DFT results

Crystal, Space group, System, Method, Remark, Solute–vacancy binding energy (positive = attractive) [eV]
CoSi2, Fm-3m, "vacancy-assisted beryllium migration, replacing silicon, with a silicon-site vacancy as its partner", PBEsol on r²SCAN geometries, not checked against measurements, 0.04
RhSi, Pnma, "vacancy-assisted palladium migration, Si-site species + V_Si pair, cell setting with b < a < c", RPBE on r²SCAN geometries, not checked against measurements, 0.42
ScAl, Pm-3m, "vacancy-assisted lithium migration, replacing aluminum, with an aluminum-site vacancy as its partner", PBEsol on r²SCAN geometries, not checked against measurements, -0.08
Ni2Al3, P-3m1, "Ti migration by the vacancy mechanism, on Al's site, paired with a vacancy of Al", optB86b-vdW on r²SCAN geometries, not checked against measurements, 0.14
RuTi, Pm-3m, "vacancy-assisted beryllium migration, replacing titanium, with a titanium-site vacancy as its partner", PBEsol on r²SCAN geometries, not checked against measurements; may not be converged with the cell's size, -0.39
TiN, Fm-3m, "Os migration by the vacancy mechanism, on N's site, paired with a vacancy of N", RPBE on r²SCAN geometries, not checked against measurements, 0.18
Ni3Si, Pm-3m, "vacancy-assisted titanium migration, replacing nickel, with a nickel-site vacancy as its partner", PBEsol on r²SCAN geometries, not checked against measurements, 0.18
Ru2Al3, I4/mmm, "vacancy-assisted cobalt migration, replacing ruthenium, with a ruthenium-site vacancy as its partner", r²SCAN, not checked against measurements, 0.08
Ti2AlN, P63/mmc, "Hf migration by the vacancy mechanism, on Al's site, paired with a vacancy of Al", PBEsol on r²SCAN geometries, not checked against measurements, 0.02
IrSi, Pnma, "vacancy-assisted zirconium migration, Ir-site species + V_Ir pair, cell setting with b < a < c", PBEsol on r²SCAN geometries, not checked against measurements; may not be converged with the cell's size, 0.38
NiAl, Pm-3m, "vacancy-assisted iridium migration, replacing nickel, with a nickel-site vacancy as its partner", r²SCAN, not checked against measurements, 0.07
MoSi2, I4/mmm, "vacancy-assisted iridium migration, from substitutional Ir on the Si sublattice plus an Si vacancy, the most stable pair having Ir on an Mo site", RPBE on r²SCAN geometries, not checked against measurements; may not be converged with the cell's size; the host rearranges differently round the pair and the lone vacancy, 1.11
ZrC, Fm-3m, "vacancy-assisted cobalt migration, replacing carbon, with a carbon-site vacancy as its partner", RPBE on r²SCAN geometries, not checked against measurements, 0.36
Ta2C, P-3m1, "vacancy-assisted platinum migration, replacing tantalum, with a tantalum-site vacancy as its partner", PBEsol on r²SCAN geometries, not checked against measurements; the host rearranges differently round the pair and the lone vacancy, 1.14
VN, P-6m2, "vacancy-assisted germanium migration, replacing nitrogen, with a nitrogen-site vacancy as its partner", r²SCAN, not checked against measurements; a structure wasn't relaxed in its final electronic state, 0.58
RuSi, Pm-3m, "vacancy-assisted vanadium migration, replacing ruthenium, with a ruthenium-site vacancy as its partner", r²SCAN, not checked against measurements, 0.01